Simulation summary

TiSn3O8 in Immm by LDA => hole mass (harmonic mean over directions) 1.665 m_e
HZO in Pc, +0.8% uniaxial strain parallel to [010] by PBEsol => hole mass (harmonic mean over directions) 1.991 m_e, energy relative to the unstrained cell 0.640 meV/atom, uniaxial stress, positive in tension 2.479 GPa